{"formula": "monoclinic HgCuSrF6", "sg": "No. 5", "xc": "r²SCAN", "energy of formation [eV/atom]": -2.5}
{"formula": "orthorhombic Zn3Cs4F10", "sg": "No. 64", "xc": "r²SCAN", "energy of formation [eV/atom]": -2.8}
{"formula": "SrAu2Sn2", "sg": "I4/mmm", "xc": "r²SCAN", "energy of formation [eV/atom]": -0.5}
{"formula": "monoclinic Ga2Au7Ba2", "sg": "No. 12", "xc": "r²SCAN", "energy of formation [eV/atom]": -0.5}